EAM (force field) run on hcp gold finished: Hill shear modulus = 28.43 GPa, Hill-averaged Young's modulus = 80.69 GPa, c11 = 211.8 GPa, c12 = 155.7 GPa, c13 = 132.5 GPa, c33 = 228.4 GPa [observed: Au (Fm-3m): shear modulus = 28 GPa (hard), Young's modulus = 80 GPa]
r2SCAN run on hexagonal ordered W0.5Mo0.5N [P63/mmc], +3% biaxial strain in (0001), no Poisson relaxation finished: mean distance to the closest neighbouring atom = 2.195 Å, shortest W–neighbor distance in the first coordination shell = 2.166 Å, maximum first-shell bond length around tungsten = 2.166 Å
LDA run on orthorhombic Sn3SiGe2 [Imm2] (remark: doubtful) finished: DOS within ~0.2 eV of E_F = 0.056 states/eV per atom
LDA run on trigonal YIn2N3 [P-3m1] finished: Hill shear modulus = 99.17 GPa, Hill-averaged Young's modulus = 252.6 GPa, c11 = 345.1 GPa, c12 = 118.5 GPa, c13 = 104.8 GPa
PET-MAD-S 1.6 (machine-learned potential) run on monoclinic ZrPtS2Se2 [P2/m] (remark: doubtful: it includes the strain energy of another functional's geometry) finished: ΔE_f = -0.99 eV per atom
r2SCAN run on tetragonal YScInN3 [I4mm], -2% isotropic strain within the (100) plane (remark: doubtful) finished: electron effective mass = 0.33 m_e
PBE run on hexagonal Co4SnP [P-6m2] finished: DOS within ~0.2 eV of E_F = 1.021 states/eV per atom, near-E_F spin polarization = -13.25 %, largest single-site spin moment (m_max) = 0.596 μB
PET-OMAD-S (machine-learned potential) run on tetragonal MoPt [P4/mmm] (remark: without LO-TO splitting) finished: maximum zone-center phonon frequency (no LO-TO splitting) = 186 cm-1